First-principles data

Crystal & Space group & Case & Theory & net spin moment [μB per atom] \\
\hline
EuTl2 & P63/mmc & - & DFT-PBEsol & 2.3 \\
PtNiCo$_{2}$Fe$_{2}$ & P4mm & superlattice, 1/1 stacking & DFT-r2SCAN & 1.7 \\